With r2SCAN, we obtain for Hf7AsO16 (P1, #1) a modulus of rigidity of 91 GPa and a Young's modulus of elasticity of 237 GPa.